Calculated properties

With DFT (r2SCAN), we obtain for an extra Li atom in amorphous Ru80P20 (relaxed from the largest voids, mean over sites) (remark: not checked against measurements; a learned potential made the glass) an E_sol vs. bulk Li of -0.08 eV and a solution energy at the transition state of the lowest-barrier hop (bulk Li reference) of 1.16 eV.
Calculations on a tantalum-on-silicon substitution (Ta(Si)) in Ni3Si (Pm-3m) with RPBE on r2SCAN geometries (remark: not checked against measurements) yield a Ta impurity formation energy, referenced to bulk Ta and bulk Si of 0.60 eV.
Calculations on the bound vacancy–chlorine pair in Au (Fm-3m) (Cl adjacent to 12 Au, relative to the vacancy-free host and Cl2 gas) with DFT (r2SCAN) (remark: not checked against measurements) yield a solution energy E_sol excluding zero-point energy of 0.96 eV and a ZPE-corrected solution energy of 0.97 eV.
Calculations on a cadmium-on-nitrogen substitution (Cd(N)) in Nb2N (P-31m) (lowest of the nonequivalent sites, elemental-reference or zero-vacancy-energy bounds for the rich limits, equilibrium with other compounds disregarded) with optB86b-vdW on r2SCAN geometries (remark: not checked against measurements) yield a solution energy of Cd under Nb-rich conditions, relative to bulk Cd of 6.36 eV and a solution energy of Cd under N-rich conditions, relative to bulk Cd of 9.51 eV.